Simulation summary

With r2SCAN+U, we obtain for the (100) surface of Ca2CoSi2O7 (P-421m) (ending in O over Ca) a surface formation energy of 1.3 J/m^2.

Calculations on a (001) slab of double perovskite WNiCa$_{2}$O$_{6}$ (a half-occupied layer of Ca$_{2}$O$_{2}$ termination above 2 O) with r2SCAN+U yield a surface formation energy of 1.4 J/m^2.

Calculations on a (010) slab of Bi$_{2}$Sr$_{3}$O (Cmcm, no. 63) (Sr termination above Bi) with r2SCAN+rVV10 yield a surface formation energy of 0.7 J/m^2.

With r²SCAN, we obtain for a (10-10) slab of Bi$_{2}$Ti$_{6}$As (P-62m, no. 189) (Ti termination above Bi) a surface formation energy of 1.2 J/m^2.

With r2SCAN+rVV10, we obtain for a (10-12) slab of SnCa$_{2}$Se$_{3}$ (P-3m1, no. 164) (SnCa2Se3 termination above SnCa2Se3) a surface formation energy of 0.5 J/m^2.

With r²SCAN, we obtain for a (0001) slab of Cu$_{2}$HfP$_{2}$ (P-3m1, no. 164) (Cu termination above P) a surface formation energy of 0.7 J/m^2.

With r²SCAN, we obtain for the (112) surface of Y2Pt3CuSi4 (P-4m2) (ending in PtSi over Y2PtCuSi2) a surface formation energy of 1.4 J/m^2.

Calculations on a (0001) slab of ordered Ba$_{0.5}$Sr$_{0.5}$ZnSn (P-3m1, no. 164) (a half-occupied layer of Sr termination above ZnSn) with r²SCAN yield a surface formation energy of 0.8 J/m^2.

With r²SCAN, we obtain for a (0001) slab of Na$_{3}$As (P6$_{3}$/mmc, no. 194) (Na termination above NaAs) a surface formation energy of 0.3 J/m^2.

With r2SCAN+U, we obtain for a (101) slab of SnNiMgO$_{4}$ (Imma, no. 74) (a half-occupied layer of Ni termination above Mg) a surface formation energy of 1.5 J/m^2.

Calculations on a (110) slab of W$_{2}$InLiO$_{8}$ (C2/c, no. 15) (O termination above O) with r²SCAN yield a surface formation energy of 0.7 J/m^2.

With r²SCAN, we obtain for the (10-14) surface of Mg2SeS (R-3m) (ending in Mg2SeS over Mg2SeS) a surface formation energy of 0.4 J/m^2.

With r2SCAN+rVV10, we obtain for a (201) slab of alpha-GeSe (Pnma, no. 62) (Se termination above Se and 2 Ge) a surface formation energy of 0.4 J/m^2.

Calculations on a (110) slab of fluorite-type Sn$_{2}$Pt (Fm-3m, no. 225) (a half-occupied layer of Sn2Pt termination above Sn2Pt) with r²SCAN yield a surface formation energy of 0.7 J/m^2.

With r2SCAN+rVV10, we obtain for a (100) slab of ordered Cd$_{0.2}$Zn$_{0.8}$Te$_{0.8}$Se$_{0.2}$ (Imm2, no. 44) (CdZn$_{4}$Te$_{4}$Se termination above CdZn$_{4}$Te$_{4}$Se) a surface formation energy of 0.4 J/m^2.

With r2SCAN+rVV10, we obtain for a (021) slab of C$_{10}$H$_{14}$CdN$_{4}$O$_{4}$ (P-1, no. 2) (N termination above H) a surface formation energy of 0.3 J/m^2.

Calculations on the (110) surface of B2 PdBe (Pm-3m) (ending in PdBe over PdBe) with r²SCAN yield a surface formation energy of 1.8 J/m^2.

Calculations on the (111) surface of Heusler Ru2TiSn (Fm-3m) (ending in half a plane of Ti over Ru) with r²SCAN yield a surface formation energy of 2.7 J/m^2.

With r²SCAN, we obtain for the (001) surface of KNaMoO2F4 (P4/nmm) (ending in O over Na) a surface formation energy of 0.2 J/m^2.

Calculations on a (001) slab of Y$_{5}$CaSe$_{6}$ (C2/m, no. 12) (a half-occupied layer of CaY$_{2}$ termination above 3 Se) with r²SCAN yield a surface formation energy of 1.0 J/m^2.

With r²SCAN, we obtain for a (10-11) slab of CuAg$_{3}$O$_{2}$ (R-3m, no. 166) (a half-occupied layer of Ag termination above O) a surface formation energy of 0.7 J/m^2.

With r²SCAN, we obtain for the (100) surface of Mg2Si2AsP3 (C2) (ending in half a plane of P over MgSi) a surface formation energy of 1.2 J/m^2.

Calculations on a (20-1) slab of VNb$_{2}$C$_{2}$ (C2/m, no. 12) (Nb termination above NbC$_{2}$) with r²SCAN yield a surface formation energy of 2.1 J/m^2.

Calculations on a (10-1) slab of MnTe$_{2}$S$_{6}$ (C2/m, no. 12) (S termination above Te) with r2SCAN+rVV10 yield a surface formation energy of 0.2 J/m^2.